Computed values

DFT (r2SCAN) run on Zr2WPt in #123 finished: interband imaginary permittivity ε″ at 0.5 eV = 54, interband imaginary permittivity ε″ at 0.75 eV = 48, interband imaginary permittivity ε″ at 1 eV = 37, interband imaginary permittivity ε″ at 1.25 eV = 35, interband imaginary permittivity ε″ at 1.5 eV = 30, interband imaginary permittivity ε″ at 2 eV = 28